Computed values

| compound | case | functional | remark | ΔE_B(Zn 2p3/2) relative to the substrate line [eV] |
|---|---|---|---|---|
| clean amorphous InGaZnO4 surface | surface Zn atom (bonded to 3 O, and to Cl of the adsorbate; 1.5 Å below the adsorbate-free surface's top heavy atom) beside intact adsorbed Cl2, coverage = 0.86/nm2 | HSE06 ΔSCF on r2SCAN+rVV10 geometries | its lab check passed, but had no case like this; one small patch, and a learned potential made the glass; partly dissociated, with a bond stretched by over 18%; at best metastable, as a reacted form is lower | 0.35 |